Simulation summary

We ran HSE06 on vacant triply coordinated oxygen site next to a single Y atom in HfO$_{2}$ with Δμ(O) set to −3.9 eV and found that its optical trap depth of the first electron is 3.12 eV, its defect correlation energy U is 0.800 eV and its E$_{B}$ is 0.747 eV.